At the PBE+D3 level, the (110) facet of zinc-blende CdO (14.6 Å film) shows an ionization energy of 5.55 eV.

At the SevenNet-l3i5 (machine-learned potential) level, Hf₂ZrCN₂ (space group No. 164) shows an atomic volume of 12.1 Å³/atom.

According to r²SCAN, neutral Ir_Mo (next to 4 Cu and 8 Mo) in Mo₆IrCu (space group No. 123) (32-atom cell) has a near-Fermi-level density of states (DOS, window half-width ≈ 0.4 eV) of 0.783 states/eV per atom.

According to PBE, Ge_Si in B20 CoSi (space group No. 198) (1 in 16) (remark: doubtful: it includes the strain energy of another functional's geometry) has a substitution energy of 1.12 eV.